Calculated properties

We ran LAK on NiTa (P4/nmm) and found that its E$_f$ is -0.19 eV per atom.

When As$_4$Pb$_2$SiSn (I$\bar{4}$) (in the unit cell of Cd$_2$SnSiAs$_4$) is calculated with WC, the N(E) within ~0.2 eV of E$_F$ is 0.320 states/eV per atom.